{"formula": "monoclinic Nb4CN3", "sg": "P2/m, No. 10", "xc": "DFT-PBEsol", "intrinsic resistivity at 300 K [μΩ·cm]": 18}
{"formula": "tetragonal Mg4CuAl", "sg": "I422, No. 97", "xc": "DFT-PBEsol", "intrinsic resistivity at 300 K [μΩ·cm]": 8}
{"formula": "tetragonal Mg2TaIn", "sg": "P4/mmm, No. 123", "xc": "DFT-PBEsol", "intrinsic resistivity at 300 K [μΩ·cm]": 12}
{"formula": "TaNi3Al2", "sg": "P4/mmm", "case": "on the lattice of TaIr3Al2", "xc": "DFT-r2SCAN", "intrinsic resistivity at 300 K [μΩ·cm]": 27}
{"formula": "orthorhombic VW3N4", "sg": "Amm2, No. 38", "xc": "DFT-PBEsol", "intrinsic resistivity at 300 K [μΩ·cm]": 17}
{"formula": "monoclinic CoPtAl5", "sg": "Cm, No. 8", "case": "on the lattice of CoNiAl5", "xc": "DFT-PBEsol", "intrinsic resistivity at 300 K [μΩ·cm]": 14}
{"formula": "cubic MgTaCu4", "sg": "F-43m, No. 216", "xc": "DFT-PBEsol", "intrinsic resistivity at 300 K [μΩ·cm]": 39}
{"formula": "cubic RhNiAs", "sg": "F-43m, No. 216", "xc": "DFT-PBEsol", "intrinsic resistivity at 300 K [μΩ·cm]": 14}
{"formula": "orthorhombic LaNi", "sg": "Cmcm, No. 63", "xc": "DFT-r2SCAN", "intrinsic resistivity at 300 K [μΩ·cm]": 43}
{"formula": "rhombohedral YNiSi2", "sg": "R-3m, No. 166", "xc": "DFT-r2SCAN", "intrinsic resistivity at 300 K [μΩ·cm]": 14}
{"formula": "hexagonal Zn3Mg", "sg": "P63/mmc, No. 194", "case": "on the lattice of Zn3Al", "xc": "DFT-PBEsol", "intrinsic resistivity at 300 K [μΩ·cm]": 8}
{"formula": "tetragonal MoB2", "sg": "I41/amd, No. 141", "xc": "DFT-r2SCAN", "intrinsic resistivity at 300 K [μΩ·cm]": 33, "measured": "MoB2 (hexagonal, P6/mmm): resistivity 45 μΩ cm"}
{"formula": "TiNbSi2As2", "sg": "P4mm", "xc": "DFT-PBEsol", "intrinsic resistivity at 300 K [μΩ·cm]": 24}
{"formula": "Ni2GaAl", "sg": "Fm-3m", "xc": "DFT-PBEsol", "intrinsic resistivity at 300 K [μΩ·cm]": 7}
{"formula": "orthorhombic NbMo2CN2", "sg": "Amm2, No. 38", "xc": "DFT-r2SCAN", "intrinsic resistivity at 300 K [μΩ·cm]": 16}
{"formula": "Y3ScO", "sg": "Pm-3m", "xc": "DFT-r2SCAN", "intrinsic resistivity at 300 K [μΩ·cm]": 78}
{"formula": "rhombohedral Ti6CSb", "sg": "R-3, No. 148", "xc": "DFT-r2SCAN", "intrinsic resistivity at 300 K [μΩ·cm]": 66}
{"formula": "orthorhombic Ta5Mo3", "sg": "Pmm2, No. 25", "xc": "DFT-r2SCAN", "intrinsic resistivity at 300 K [μΩ·cm]": 10}
{"formula": "trigonal BaSi2", "sg": "P-3m1", "case": "+1.8% shear strain between [0001] and [1-100]", "xc": "DFT-r2SCAN", "intrinsic resistivity at 300 K [μΩ·cm]": 33}
{"formula": "cubic YScRhNi", "sg": "F-43m, No. 216", "xc": "DFT-PBEsol", "intrinsic resistivity at 300 K [μΩ·cm]": 9}
{"formula": "hexagonal ZnAg6Al", "sg": "P-6m2, No. 187", "case": "on the lattice of MgAg6Al", "xc": "DFT-r2SCAN", "intrinsic resistivity at 300 K [μΩ·cm]": 8}
{"formula": "Y2ZrIn2", "sg": "Immm", "xc": "DFT-PBEsol", "intrinsic resistivity at 300 K [μΩ·cm]": 65}
{"formula": "Ir7Zn", "sg": "Fm-3m", "xc": "DFT-PBEsol", "intrinsic resistivity at 300 K [μΩ·cm]": 11}
{"formula": "cubic TaAg2In", "sg": "F-43m, No. 216", "xc": "DFT-r2SCAN", "remark": "doubtful: two programs disagree under PBEsol", "intrinsic resistivity at 300 K [μΩ·cm]": 35}